Simulation summary

compound & space group & system & method & result \\
\hline
Ba$_6$Hf$_5$TiO$_{18}$ & Amm2, orthorhombic & - & r2SCAN & magnetic moment per atom 0.00 μB per atom \\
Sr$_5$Ta$_4$O$_{15}$ & P$\bar{3}$c1, trigonal & - & r2SCAN & magnetic moment per atom 0.00 μB per atom \\
Ni$_2$Sb & P$\bar{3}$m1, trigonal & (0001) face, NSP calculation & r2SCAN & WF 4.49 eV \\
In$_6$Al$_{29}$P$_{36}$H$_3$ & P3m1, trigonal & (11$\bar{2}$0) face & r2SCAN & γ$_{surf}$ 0.85 J/m2 \\
Bi3Sb2Br15 & Cmc21 & - & r2SCAN+rVV10 & shear modulus 10 GPa; elastic modulus (E) 24 GPa \\
palmierite-type barium orthovanadate & - & - & HSE06 & heat of formation -2.98 eV/atom \\
AlPoI & P2$_1$/c, monoclinic & (100) face & r2SCAN+rVV10 & γ$_{surf}$ 0.11 J/m2 \\
Li$_4$Sr$_4$Ga$_3$AlN$_8$ & P$\bar{1}$, triclinic & - & r2SCAN & heat of formation -0.81 eV/atom \\
KCuCO3 & C2/m & - & HSE06 & calculated bandgap energy 3.30 eV \\
AgVWO$_6$ & P$\bar{1}$, triclinic & - & r2SCAN & calculated bandgap energy 1.50 eV \\
GaAlAs2 & Pna21 & carriers: holes & HSE06 & smallest principal hole effective mass (HSE06) 0.39 m_e; largest eigenvalue of the HSE06 hole effective mass tensor 0.99 m_e; assured valence-band density of states effective mass at the HSE06 level 0.44 m_e; hole Fermi surface complexity factor (HSE06) 0.8; assured HSE06 complexity factor for holes 0.8; HSE06 minimum direct VB1–VB2 splitting near the VBM 0.08 eV \\
SrCaNi$_4$ & F$\bar{4}$3m, cubic & (311) face & r2SCAN & γ$_{surf}$ 0.99 J/m2 \\
In$_4$AlSbAs$_4$ & I$\bar{4}$, tetragonal & (100) face & r2SCAN & γ$_{surf}$ 0.68 J/m2 \\
Rb$_3$Sr$_2$NbO$_6$ & C2/m, monoclinic & - & r2SCAN+rVV10 & bulk elastic modulus 77 GPa \\
(COS)(CO2)8 & Cm & - & r2SCAN+D3 & shear modulus 3 GPa; elastic modulus (E) 8 GPa \\
Mg$_3$Pt$_3$Au$_2$B & P$\bar{6}$2m, hexagonal & - & revTPSS & heat of formation -0.55 eV/atom \\